Simulation summary

When an O atom (bonded to 1 In, 1 Ga and 1 Zn; 3.71 Å from the defect) at interstitial H (charge +1; as a hydroxyl; nearest metals Ga at 2.3 Å, Zn at 2.4 Å, Zn at 2.6 Å, In at 2.8 Å and In at 2.8 Å) in amorphous InGaZnO4 (a-InGaZnO4) is calculated with LAK on r2SCAN geometries (remark: such values missed their lab check; a learned potential made the glass; includes a lasting rearrangement of the glass), the ¹⁷O quadrupolar coupling constant C_Q is 5.23 MHz.